Simulation summary

formula; space group; functional; volume [Å³/atom]
LaAgSeTe; R-3m; r²SCAN+SOC; 30